| compound | space group | system | theory | remark | maximum zone-center phonon frequency (no LO-TO splitting) [1/cm] |
|---|---|---|---|---|---|
| In₅P₃AsSb | Cm | +2.25% biaxial strain in the (001) plane, other dimensions held | r2SCAN | without LO-TO splitting | 306 |
| SbTeO | I4/mmm | - | PBEsol | without LO-TO splitting | 335 |
| ordered Zn₀.₅Hg₀.₅Te | P3m1 | - | r2SCAN | without LO-TO splitting | 169 |
| bismuth bromide | C2/m | +1% biaxial strain in the (001) plane | LDA | without LO-TO splitting | 179 |
| NbAl | Cmcm | - | HSE06 | without LO-TO splitting | 478 |
| Ga2BNSb2 | Imm2 | - | PET-MAD-S 1.6 (machine-learned potential) | without LO-TO splitting | 861 |
| LaZrZn6 | P-6m2 | - | MACE-MPA-0 (machine-learned potential) | without LO-TO splitting | 175 |
| ZnBeSe₂ | I4̄2d | +3% shear strain between [110] and [001] | r2SCAN | without LO-TO splitting | 516 |
| Co₆ZnGaSn₄ | P6/mmm | on the lattice of Co6ZnGaGe4 | PBEsol | without LO-TO splitting | 444 |
| BaPdZn2Ga | Imm2 | at 2 GPa | HSE06 | without LO-TO splitting | 200 |
| Ba2HfOS3 | Immm | - | r2SCAN+D3(BJ) | without LO-TO splitting | 374 |
| Bi2Sb4O8Se | P-1 | on the lattice of Bi2Sb4O8S | PBEsol | without LO-TO splitting | 653 |